[r²SCAN+rVV10] triclinic C24H16F4I2N2 (P-1): elastic constant (C44) = 8.6 GPa, elastic constant (C55) = 15.1 GPa, elastic constant (C66) = 25.2 GPa, elastic constant (C14) = -14.6 GPa, elastic constant (C15) = -18.4 GPa, elastic constant (C16) = 27.9 GPa
[r²SCAN+rVV10] Bi3Te2Se (P-3m1): permittivity at 633 nm (ε1) = 19, permittivity at 633 nm (ε2) = 40
[HSE06] orthorhombic RbPbBr3 (Cmcm): theoretical least direct gap = 3.64 eV, theoretical band gap with spin-orbit coupling = 2.75 eV, theoretical least direct gap with spin-orbit coupling = 2.82 eV
[r2SCAN] hexagonal Ho2In (P63/mmc): plasma frequency = 2.94 eV, rms Fermi velocity = 3.18 ×10⁵ m/s, resistivity times mean free path = 19.6 ×10⁻¹⁶ Ω m², lowest plasma frequency = 2.68 eV, highest plasma frequency = 3.39 eV, resistivity times mean free path along best axis = 14.3 ×10⁻¹⁶ Ω m²
[r2SCAN] orthorhombic La6Ni2Pd (Immm): mean Bader charge (La) = 0.80 e, mean Bader charge (Ni) = -1.43 e, mean Bader charge (Pd) = -1.93 e
[r2SCAN] orthorhombic Sc3Cu2Ga2 (Immm): bulk modulus = 92 GPa
[r2SCAN] rhombohedral YNiCuAl (R3m): quadrupole coupling size (Al) = 14.0 MHz, highest NQR line (Al) = 4.20 MHz
[r2SCAN] Pd2Ag2Zn (I4/mmm): mean Bader basin volume (Pd) = 16.6 Å³, mean Bader basin volume (Ag) = 16.6 Å³, mean Bader basin volume (Zn) = 10.8 Å³
[r²SCAN shifted to the HSE06 gap with spin–orbit coupling] rhombohedral Cs3Na3PbBr8 (R-3m): onset of direct absorption at 1 per μm = 4.16 eV, theoretical onset above band gap = 0.26 eV, onset of direct absorption at 10 per μm = 4.16 eV, direct absorption at 589 nm = 0.00 per μm, efficiency of an ideal solar cell 0.5 μm thick by direct absorption = 0.0 %
[r²SCAN+rVV10] monoclinic AgPbZnCl5 (C2/c): energy above hull = 75 meV/atom, cohesive energy = 2.99 eV/atom, density = 4.19 g/cm³, formation energy with spin-orbit coupling = -1.135 eV/atom
[r²SCAN+rVV10] triclinic C12H12BF2N3O (P-1): electrons per atom (filled shells, C 2p) = 2.7, band centre from the valence band top (filled shells, C 2p) = -4.76 eV, electrons per atom (filled shells, H 1s) = 0.7, band centre from the valence band top (filled shells, H 1s) = -4.81 eV, electrons per atom (filled shells, B 2p) = 1.0, band centre from the valence band top (filled shells, B 2p) = -6.88 eV
[r²SCAN+U] quadruple perovskite YCu3Mn4O12: states at the Fermi level per eV per atom of its element (Y 4d) = 0.005, states at the Fermi level per eV per atom of its element (Cu 3d) = 0.050, states at the Fermi level per eV per atom of its element (Mn 3d) = 0.39, states at the Fermi level per eV per atom of its element (O 2p) = 0.075
[r2SCAN] rhombohedral Ta2Nb2Mo3 (R-3m): resistivity times mean free path along worst axis = 7.04 ×10⁻¹⁶ Ω m²
[r2SCAN] trigonal Mg2Rh3Sb (P-3m1): states at the Fermi level = 0.35 per eV per atom
[r2SCAN] orthorhombic Mn5Si (Amm2): mean Bader basin volume (Mn) = 12.6 Å³, mean Bader basin volume (Si) = 16.4 Å³
[r2SCAN] LaPd7P2 (I4/mmm): interband ε2 (3 eV) = 13, interband ε2 (5 eV) = 9.6
[r²SCAN+U] SrTi3(BO3)4 (C2): distance to the next valence band of its spin = 0.00 eV
[r2SCAN] tetragonal Ca5Pd4Au (P4/mmm): states at the Fermi level per eV per atom of its element (Ca 3d) = 0.31, states at the Fermi level per eV per atom of its element (Pd 4d) = 0.11, states at the Fermi level per eV per atom of its element (Au 5d) = 0.043
[HSE06] orthorhombic TlCuPaTe3 (Cmcm): theoretical band gap = 1.76 eV
[r2SCAN] cubic LiCaCoH6 (F-43m): highest NQR line (H) = 0.057 MHz
[r²SCAN+rVV10] rhombohedral Sb2SiTe4 (R-3m): electron density of states mass = 1.0 m_e, effective density of conduction states at 300 K = 2.7e+19 per cm³, distance to the next conduction band = 0.00 eV, hole mass = 0.078 m_e, hole density of states mass = 0.095 m_e, effective density of valence states at 300 K = 7.3e+17 per cm³
[r2SCAN] monoclinic RbSbB2O6 (Cc): shear modulus = 38.0 GPa, Young's modulus = 96.1 GPa, Poisson ratio = 0.26, density = 4.21 g/cm³, hydrostatic bulk modulus = 61.9 GPa, universal anisotropy index = 7.3
[r²SCAN+U shifted to the HSE06 gap] rhombohedral Mn2HfTiO6 (R3): onset of direct absorption at 1 per μm = 3.67 eV, theoretical onset above band gap = 0.10 eV, onset of direct absorption at 10 per μm = 3.73 eV, direct absorption at 589 nm = 0.00 per μm, efficiency of an ideal solar cell 0.5 μm thick by direct absorption = 0.6 %
[r2SCAN] LaIrSbO6 (P312): energy above hull = 61 meV/atom, cohesive energy = 5.38 eV/atom, density = 7.25 g/cm³, formation energy with spin-orbit coupling = -1.986 eV/atom